DFT results

compound; system; functional; remark; nuclear quadrupole coupling constant C_Q of ⁶⁷Zn [MHz]
amorphous InGaZnO4 (cooled at 270 K/ps); "Zn atom (bonded to 4 O; 3.55 Å from the defect) at an O vacancy (charge +2; the missing O was bonded to 1 In and 2 Zn; nearest metals Zn at 2.6 Å, Zn at 2.7 Å, In at 3.1 Å, Zn at 3.5 Å and Ga at 3.6 Å)"; HSE06 on r2SCAN geometries; "such values missed their lab check; a learned potential made the glass; includes a lasting rearrangement of the glass"; 24.4